We ran r2SCAN on cerium ruthenium silicide (CeRuSi3) (I4mm, tetragonal) and found that its average QTAIM atomic volume of Ce is 19.4 Å³, its average QTAIM atomic volume of Ru is 20.9 Å³ and its average QTAIM atomic volume of Si is 15.7 Å³.
We ran r2SCAN on intermetallic Ta5RhPt4 (P4/mmm, tetragonal) and found that its free-carrier plasma frequency is 5.98 eV, its root mean square (RMS) electron velocity on the Fermi surface is 6.16 ×10⁵ m/s, its ρ·λ is 8.98 ×10⁻¹⁶ Ω m², its ωp,min is 5.00 eV, its max. plasma freq. is 6.42 eV and its ρ × λ (best axis) is 7.75 ×10⁻¹⁶ Ω m².
When yttrium nickel germanide (YNiGe2) (Cmcm, orthorhombic) is calculated with r2SCAN, the worst-axis resistivity scaling figure of merit ρ0 × λ is 23.2 ×10⁻¹⁶ Ω m².
We ran r2SCAN on intermetallic Mn5Pd6Au (Immm, orthorhombic) and found that its Fermi-level density of states is 0.18 per eV per atom.
When intermetallic NbWMo4 (C2/m, monoclinic) is calculated with r2SCAN, the elastic stiffness constant C44 is 98.7 GPa, the elastic stiffness constant C55 is 121 GPa, the elastic stiffness constant C66 is 99.7 GPa, the elastic stiffness constant C15 is 27.3 GPa, the elastic stiffness constant C25 is -0.6 GPa and the elastic stiffness constant C35 is -26.1 GPa.
We ran r²SCAN+rVV10 on K2AgLaCl6 (P21/c) and found that its cell volume per atom is 28.5 A^3/atom.
When intermetallic Sc2Rh4ZnIn (P4/mmm, tetragonal) is calculated with r2SCAN, the ΔHf is -0.87 eV per atom.
When CsBePuS3 (P21/m) is calculated with r²SCAN+rVV10 shifted to the HSE06 gap, the computed absorption threshold measured from the band-gap energy is 0.00 eV, the direct optical absorption onset E_onset at 10 μm⁻¹ is 2.51 eV, the direct optical absorption coefficient α at λ = 589 nm is 0.00 per μm and the ideal PCE at 0.5 μm absorber thickness (direct transitions only) is 15.5 %.